The neutral Ni<sub>As</sub> defect in As2 Ca6 Ni1 (P-62m) (27-atom supercell, referenced to the pure elements) was studied in DFT (PBEsol), where its formation energy equals 3.12 eV.
The neutral v<sub>Cs</sub> defect in Cs2 S4 Zn3 (Ibam) (36-atom supercell, referenced to the pure elements) was studied in DFT (PBEsol), where its formation energy equals 3.36 eV.